First-principles data

* Sn₃AgAu₄Sr₂ (P4̄m2), -1% biaxial strain in the (001) plane: HSE06 volume 24.5 Å³ per atom